Calculated properties

Calculations on tin-119 Mössbauer spectra of tetragonal InSn<sub>2</sub>Sb (I-42d) with r²SCAN+rVV10 yield an isomer shift against CaSnO3 or SnO2 (Sn) of 2.16 mm/s, a quadrupole splitting (Sn) of 1.88 mm/s, a field gradient Vzz (Sn) of -21.5 ×10²¹ V/m² and a field gradient's asymmetry (Sn) of 0.58.

Calculations on hexagonal PaCuSi (P6<sub>3</sub>/mmc) with DFT (r2SCAN) yield a volume of 18 Å³/atom.

Calculations on rhombohedral GeAs (R-3m) with r²SCAN+rVV10 yield a resistivity times mean free path along worst axis of 296 ×10⁻¹⁶ Ω m².

Calculations on LaTi2Ni2 (I4/mmm) with DFT (r2SCAN) yield a shear modulus of 34.0 GPa, a Young's modulus of 91.5 GPa, a Poisson ratio of 0.35, a density of 6.41 g/cm³, a hydrostatic bulk modulus of 97.7 GPa and a universal anisotropy index of 0.49.

Calculations on rhombohedral Sr<sub>3</sub>PaO<sub>6</sub> (R-3) with DFT (r2SCAN) yield a mean Bader charge (Sr) of 1.61 e, a mean Bader charge (Pa) of 2.90 e and a mean Bader charge (O) of -1.29 e.

With DFT (r2SCAN), we obtain for orthorhombic Ba<sub>2</sub>MgPt<sub>2</sub> (Immm) an interband ε2 (0.5 eV) of 29, an interband ε2 (0.75 eV) of 27, an interband ε2 (1 eV) of 20, an interband ε2 (1.25 eV) of 18, an interband ε2 (1.5 eV) of 15 and an interband ε2 (2 eV) of 9.9.

Calculations on Hf3CoRhCuAl3 (P-6) with DFT (r2SCAN) yield a sizes of spin moments (with spin-orbit coupling, Co) of 0.92 μB and a net spin moment (with spin-orbit coupling) of 0.46 μB per formula unit.

Calculations on triclinic CoS<sub>6</sub>F<sub>2</sub> (P-1) with r²SCAN+rVV10 yield a bulk modulus of 24 GPa.

Calculations on cubic Fr<sub>2</sub>MgFe(CN)<sub>6</sub> (Fm-3m) with DFT (r2SCAN) yield an electrons per atom (filled shells, Fe 3d) of 6.8, a band centre from the valence band top (filled shells, Fe 3d) of -1.42 eV, an electrons per atom (filled shells, C 2p) of 2.5, a band centre from the valence band top (filled shells, C 2p) of -3.93 eV, an electrons per atom (filled shells, N 2p) of 3.8 and a band centre from the valence band top (filled shells, N 2p) of -3.64 eV.

With DFT (r2SCAN), we obtain for orthorhombic MnFeB<sub>2</sub> (Pmc2<sub>1</sub>) an energy of formation of -0.4 eV/atom.

With r²SCAN+U, we obtain for orthorhombic V<sub>3</sub>O<sub>2</sub>(BO<sub>3</sub>) (P2<sub>1</sub>2<sub>1</sub>2) a volume of 10 Å³/atom.

Calculations on orthorhombic Si<sub>3</sub>O<sub>2</sub>Cl<sub>8</sub> (Pnma) with r²SCAN+rVV10 yield a calculated band gap of 6.3 eV.

Calculations on monoclinic NaMnAs<sub>2</sub>O<sub>7</sub> (C2) with r²SCAN+U shifted to the HSE06 gap yield a refractive index at 589 nm (along a) of 1.91, a refractive index at 589 nm (along b) of 1.91 and a refractive index at 589 nm (perpendicular to the ab plane) of 1.95.

With DFT (r2SCAN), we obtain for Ga2Al (C2/m) an elastic constant (C44) of 37.4 GPa, an elastic constant (C55) of 35.0 GPa, an elastic constant (C66) of 22.7 GPa, an elastic constant (C15) of -0.8 GPa, an elastic constant (C25) of 0.7 GPa and an elastic constant (C35) of 0.5 GPa.

Calculations on monoclinic La<sub>4</sub>BBr<sub>5</sub> (C2/m) with r²SCAN+rVV10 yield an absorption of a small sphere in water (400 to 700 nm) of 13 μm²/μm³ and an absorption of a small sphere in water (700 to 1350 nm) of 11 μm²/μm³.

With hybrid DFT (HSE06), we obtain for triclinic C<sub>20</sub>H<sub>32</sub>Ag<sub>2</sub>N<sub>6</sub>O<sub>6</sub>P<sub>2</sub> (P-1) a calculated band gap of 3.6 eV.